| Crystal | Space group | System | Theory | Remark | Surface energy [J/m2] |
|---|---|---|---|---|---|
| AgIBr2 | C2/m | (100) surface, 11.0 Å film | r2SCAN meta-GGA | - | 0.10 |
| TiTa6Nb2 | P-3m1 | (0001) surface, 17.0 Å film | HSE06 hybrid DFT | doubtful: it includes the strain energy of another functional's geometry | 2.88 |
| La₂AlSi (010) | Pmc2₁ | slab thickness = 12.1 Å | HISS+SOC | doubtful: it includes the strain energy of another functional's geometry | 1.18 |
| TiVGe | P4/nmm | (001) surface, 7.0 Å film | r2SCAN meta-GGA | - | 1.91 |
| Zr₂Sn (001) | Pnma | slab thickness = 18.2 Å | SG4 | doubtful: it includes the strain energy of another functional's geometry | 1.92 |
| Sc₃Pt₂Ga₃ (101̄0) | P6̄2m | slab thickness = 12.2 Å | DFT (PBEsol) | - | 1.71 |
| CrSi (101) | P4/nmm | slab thickness = 10.3 Å | HISS | doubtful: it includes the strain energy of another functional's geometry | 3.22 |
| Mg₂TiAu₃ (110) | P4/mmm | slab thickness = 4.5 Å | r2SCAN meta-GGA | - | 1.10 |
| Ti₃Mo₃Al₂ (101̄0) | R32 | slab thickness = 10.2 Å | DFT (PBEsol) | - | 2.39 |
| In₂AlN₂P (010) | Imm2 | slab thickness = 5.0 Å | mBEEF | doubtful: it includes the strain energy of another functional's geometry | 0.20 |
| ZrTiSn (100) | I4/mmm | slab thickness = 7.9 Å | r2SCAN meta-GGA | doubtful | 1.83 |
| NbMo₄ (010) | Fmmm | slab thickness = 6.7 Å | DFT (PBEsol) | - | 3.07 |
| LaY₄Se₅ (112̄0) | R3̄m | slab thickness = 6.1 Å | r2SCAN meta-GGA | - | 0.93 |
| Tl₃Cd₂I₇ (010) | Pbam | slab thickness = 22.1 Å | r2SCAN meta-GGA | doubtful: it includes the strain energy of another functional's geometry | 0.10 |
| Sc₂Ag₂Al (110) | Cmmm | slab thickness = 8.4 Å | r2SCAN meta-GGA | - | 1.54 |
| LaPdGe₂Si (100) | I4mm | slab thickness = 6.7 Å | r2SCAN+D3(BJ)-ATM | - | 1.10 |
| RbTlI₂ (112̄0) | R3m | slab thickness = 14.7 Å | MACE-MPA-0 (machine-learned potential) | - | 0.13 |
| Ti₄Ru₅Al (101) | P4/mmm | slab thickness = 8.9 Å | SevenNet-0 (machine-learned potential) | - | 2.39 |
| K₂PbSnAs₂ (112̄0) | P3m1 | slab thickness = 4.2 Å | r2SCAN+rVV10+SOC | doubtful: it includes the strain energy of another functional's geometry | 0.42 |
| Ti₃Ir₂Pt (101) | P4/mmm | slab thickness = 11.1 Å | rev-vdW-DF2 | doubtful: it includes the strain energy of another functional's geometry | 2.60 |
| ordered CdS₀.₅Te₀.₅ (010) | Pmc2₁ | slab thickness = 15.0 Å | r2SCAN meta-GGA | - | 0.28 |
| Ba2NiGe | R3m | (11-20) surface, 6.4 Å film | DFT (PBEsol) | - | 0.60 |
| LaS₂ (100) | Pnma | slab thickness = 4.0 Å | HSE06 hybrid DFT | - | 0.40 |
| ZrRuPdGa (100) | I4̄m2 | slab thickness = 6.3 Å | r2SCAN meta-GGA | - | 1.97 |